Calculated properties

At the transition-state theory on HSE06-D3(BJ)//r²SCAN+rVV10 level, the reaction Si-H* + RuCpEt(CO)2 → Si-RuEt(CO)2* + CpH (RuCpEt(CO)2 = dicarbonyl(cyclopentadienyl)(ethyl)ruthenium) on 2×1-reconstructed Si(100) with both atoms of each dimer terminated by one H apiece (lateral cell area 1.18 nm², under 10 Pa of gas) (remark: r2SCAN+rVV10 missed its lab check on sticking probabilities) shows a k_B T² d ln k/dT for the reaction from the adsorbed state at 250 °C of 1.80 eV, a log10 of the forward rate constant from the adsorbed state (s⁻¹) at 250 °C of -4.1, a common logarithm of the rate coefficient for the reverse process (per second) at 250 °C of 6.4 and a log10 of the fraction of impinging molecules that react at 250 °C of -16.5.
According to transition-state theory on optB88-vdW//r²SCAN+rVV10, the reaction Hf(NEtMe)4 → HfC12H32N4(H)* (in which the surface's O-H bond parts, with what it took from the surface in brackets; Hf(NEtMe)4 = tetrakis(ethylmethylamido)hafnium) at a full inhibitor layer of trimethoxy(propyl)silane (bound by Si(nPr)(OMe)3 + H* → SiC5H13O2* + CH4O; 2.5 per nm²) on amorphous HfO2 with 6.7 OH per nm² (1.19 nm² cell, gas at 10 Pa) (remark: not checked against measurements; an unconfirmed saddle; one patch of a glass that a learned potential made; with estimated vibrations) has a k_B T² d ln k/dT for the reaction from the adsorbed state at 250 °C of 1.97 eV, a log10 of the forward rate constant from the adsorbed state (s⁻¹) at 250 °C of -9.6 and a log10 of forward reaction events per site per second at 250 °C, disregarding the reverse reaction of -16.9.